First-principles data

With ωB97M-V//ωB97X-D3(BJ), we obtain for the gas-phase dissociation Si(allyl)Cl3⁻ → Si(allyl)Cl2⁻ + Cl (remark: not checked against measurements) a ΔE_diss(0 K) of 2.73 eV. Calculations on the gas-phase dissociation Ni(allyl)(hfac)⁻ → Ni(hfac)⁻ + allyl (hfac: hexafluoroacetylacetonato) with ωB97M-V//ωB97X-D3(BJ) (remark: not checked against measurements; the double hybrid and the other functionals disagree; a ground state's spin is unsure) yield a ΔE_diss(0 K) of 2.36 eV. Calculations on the gas-phase reaction TaF4(NiPr2)⁺ → TaF3(NiPr2)⁺ (rearranged) + F with ωB97M-V//ωB97X-D3(BJ) (remark: not checked against measurements; the ion is at best metastable) yield a ΔE_diss(0 K) of 3.70 eV. With ωB97M-V//ωB97X-D3(BJ), we obtain for the gas-phase dissociation Sc(NH2)(NEtMe)2⁻ → Sc(NEtMe)2 + NH2⁻ (remark: not checked against measurements) a ΔE_diss(0 K) of 3.81 eV.